DFT results

| formula | symmetry | functional | result |
|---|---|---|---|
| C1 N1 Nb1 Ta1 | R3m, #160 | LDA (VWN) | theoretical bandgap 0.00 eV |
| Ni1 Si4 Zr1 | R-3m, #166 | MS0 | theoretical bandgap 0.00 eV |
| Pt3 Sn4 | C2/m, #12 | GGA-PBEsol | E_f -0.51 eV per atom |
| Ba4Si3GeO12 | P1 | rigid-ion Morse (force field) | bulk modulus B 38 GPa |